Computed values

Q: What does RPBE give for the Pd2PbBi (001) surface in Cm (remark: on the Pb side of (001), next to Pb and Pd)?
A: The dissociative adsorption barrier of gas-phase O2 (RPBE) is 0.32 eV, the E_TS for O2 dissociation in RPBE is 0.30 eV and the RPBE energy of O2 fragments coadsorbed on neighboring sites is -1.71 eV.

Q: What does RPBE give for the CuTl2As (0001) surface in R3m (remark: on the second side of (0001), next to As and Tl)?
A: The dissociative adsorption barrier of gas-phase O2 (RPBE) is 0.18 eV and the E_TS for O2 dissociation in RPBE is 0.18 eV.

Q: What does RPBE give for the ZrAgZn (10-12) surface in P6_3/mmc (remark: on (10−12), with the saddle 2.98 eV below the gas)?
A: The dissociative adsorption barrier of gas-phase O2 (RPBE) is 0.00 eV.

Task: estimate the RPBE result for the beta-MgPd3 (111) surface in Pm-3m (remark: on (111)).
Answer: dissociative adsorption barrier of gas-phase O2 (RPBE) 0.00 eV

Q: What does RPBE give for the (111) surface of Cu7Ge in Fm-3m (remark: on the Cu side of (111), nearest to Cu)?
A: The dissociative adsorption barrier of gas-phase O2 (RPBE) is 0.10 eV.

Q: What does RPBE give for the (112) surface of Ag6ZnGa in P4/mmm (remark: on (112), next to Ag and Zn)?
A: The dissociative adsorption barrier of gas-phase O2 (RPBE) is 0.05 eV.